First-principles data

Compound	Space group	System	Functional	Remark	Result
BMe3 adsorbed on bare RuAl(110)	-	adsorbed as the whole molecule, 1.00 per square nanometre	vdW-DF2	the same calculation in r2SCAN+rVV10 missed its lab check	adsorption energy (negative if bound) -0.42 eV
surface reaction SiF4_ads → SiF3_ads + F_ads on single-crystal Ir(211)	-	-	optB88-vdW//rev-vdW-DF2	the same calculation in rev-vdW-DF2 missed its lab check	activation barrier from the adsorbed reactant 0.75 eV; energy of the transition state relative to the gas-phase reactant 0.42 eV
Mo at the hcp Ru Σ13 (31-40)[0001] symmetric tilt boundary	-	solute swapped for a Ru atom 0.7 Å from the plane of the boundary, one per 0.83 nm² of boundary area	DFT (r2SCAN)	this method missed its lab check	segregation energy from a substitutional site in bulk Ru (negative if bound) -0.29 eV
isolated neutral B–Ni diatomic system	-	ΔE = E_pair − ΣE_atom, lowest electronic state identified	scalar-relativistic LDA	not checked against measurements	interaction energy (0.35 Å apart) 785.9 eV; interaction energy (0.4 Å apart) 560.8 eV; interaction energy (0.45 Å apart) 408.4 eV; interaction energy (0.5 Å apart) 298.7 eV; interaction energy (0.6 Å apart) 158.9 eV; interaction energy (0.7 Å apart) 83.89 eV
cubic yttria	Ia-3	complex of N at the O position and H in an interstitial position (N(O)–H(i)), lowest-energy configuration for each charge state	hybrid DFT (HSE06)	not checked against measurements	change in formation energy at a hydrostatic volume change of -1.5% (charge 0) 51 meV; change in formation energy at a hydrostatic volume change of +1.5% (charge 0) -50 meV; change in formation energy at -2% biaxial strain in the (001) plane in the most favourable orientation (charge 0) 22 meV; change in formation energy at +2% biaxial strain in the (001) plane in the most favourable orientation (charge 0) -97 meV; change in formation energy at -1% strain under uniaxial stress along [110] in the most favourable orientation (charge 0) -7 meV; change in formation energy at +1% strain under uniaxial stress along [110] in the most favourable orientation (charge 0) -41 meV
beta-gallium(III) oxide	C2/m	N in an interstitial position (N(i)), total magnetization (μB): 1 for q = 0, 0 for q = -1, metastable minimum for q = -1	hybrid DFT (HSE06)	-	transition level above valence band (0/-1) 3.78 eV; transition level below conduction band (0/-1) 0.43 eV
ordinary near-interface As–As bond in Al2O3/In0.5Ga0.5As(001) (As-terminated substrate)	-	1.2 Å into the In0.5Ga0.5As from interface 1, the upper As-terminated (001) face of In0.5Ga0.5As against Al2O3, total charge 0, reaction: among the atoms of As-As + HF, a step that breaks As-As, Al-O and F-H and forms As-As, As-H, Al-F and Al-F	r²SCAN+rVV10	one path at one site in one model; an end point may not be fully relaxed; the path dips below its start; not checked against measurements	reaction energy (final less initial state) -1.48 eV
In in place of one Si atom in the top plane of the Si-terminated C54-TiSi2(111) surface	-	axes a < b < c	rev-vdW-DF2	this method missed its lab check on pure metals; the clean surface is partly reconstructed	substitution energy (In taken from gaseous InH3 minus 3/2 H2, Si returned to solid Si) -2.08 eV; segregation energy (from the like site 4.4 Å deep, negative if this site is favored) -1.63 eV
an O vacancy with added 2 H near the interface of SiO2 on the polar faces of 4H-SiC	-	0.9 Å into the amorphous SiO2 from interface 1, the Si face, (0001), of 4H-SiC against SiO2	HISS	one site in one model; not checked against measurements	passivation reaction energy (negative if exothermic) exchanging atoms with H2 molecules (Fermi level at mid-gap of 4H-SiC) -0.33 eV
the gas-phase reaction AlMe2Cl(C2H4) → AlMe2Cl + C2H4	-	-	PBE0-D3(BJ)	this method missed its lab check; a ligand is only loosely held	bond dissociation enthalpy at 298 K 40.9 kJ/mol; reaction entropy at 298 K and 1 bar 149 J/(mol K)
HfO2/SiO2 gate stack on Si0.75Ge0.25(001) biaxially strained to Si	-	Si atom (bonded to 3 Si at 2.35 to 2.37 Å and 1 Ge at 2.39 Å; 7.3 Å into the Si0.75Ge0.25 from the Si0.75Ge0.25/SiO2 interface at the channel's lower face) in a stack	HSE06 ΔSCF	atoms' shifts narrowly missed their lab check; one small model of the interface; the alloy is an ordered stand-in; the frozen core made Si's shifts 12% too large in test molecules	core-level Si 2p binding-energy shift (relative to the mean line inside the Si0.75Ge0.25) 0.00 eV
cubic nickel monoaluminide	Pm-3m	Mn diffusion via vacancies, substitutional on the Al site, paired with V_Al	DFT (r2SCAN)	-	Bader charge of Mn (at the transition state) 0.80 e; magnetic moment of Mn (at the transition state) 4.03 μB; relaxation volume (at the transition state) 1.2 Å³; shortest Mn-Ni distance (at the transition state) 2.35 Å
a-In–Ga–Zn–O with cation ratio In:Ga:Zn = 2:1:3	-	O atom (bonded to 2 In and 1 Ga at 1.93 to 2.19 Å), undefected host, quenched structure no. 2	HSE06 on r²SCAN geometries	such values missed their lab check; a learned potential made the glass	quadrupole coupling C_Q of ¹⁷O 3.66 MHz
β-silicon nitride	-	complex of P at the Si position and a N vacancy (P(Si)–V(N)), charge -3, spin 1/2, on the N site with 3 Si at a mean 1.74 Å, about Cs symmetry, nucleus: Si with 4 N at 1.62 to 1.77 Å, 3.41 Å from the atom with the most spin	hybrid DFT (HSE06)	its atoms moved far from the named sites; the isotropic part lacks core polarization	isotropic ²⁹Si hyperfine coupling a 7.88 MHz; axial ²⁹Si hyperfine coupling b (A∥ = a + 2b) -0.40 MHz
monoclinic hafnia	-	Ni at the Hf position (Ni(Hf)), charge +2, spin 1, about C1 symmetry, nucleus: O with 1 Ni at 2.01 Å and 3 Hf at 2.19 to 2.58 Å, 2.96 Å from the atom with the most spin	hybrid DFT (HSE06)	a lower, rearranged state exists	isotropic ¹⁷O hyperfine coupling a -7.88 MHz; axial ¹⁷O hyperfine coupling b (A∥ = a + 2b) -6.29 MHz; quadrupole coupling eQVzz/h of ¹⁷O -5.51 MHz; field-gradient asymmetry η 0.45; net spin on the atom (in its Voronoi cell) 0.085 electrons; net s spin on the atom (in its PAW sphere) 0.003 electrons
hydroxylated wurtzite ZnO(0001), with 5.6 bridging OH per nm²	-	surface Zn atom (bonded to 4 O; 1.2 Å below the adsorbate-free surface's top heavy atom; one of 2 alike) beside the adsorbed product of the step O-H* + ZnEt2 → O-ZnEt* + C2H6, coverage 0.92 per nm²	r²SCAN ΔSCF on r²SCAN+rVV10 geometries	its lab check passed, but had no case like this; the slab has an unscreened polarization field; the product may have lower forms	final-state (screening) part of the Zn 2p3/2 shift (relative to the substrate's own line) 0.12 eV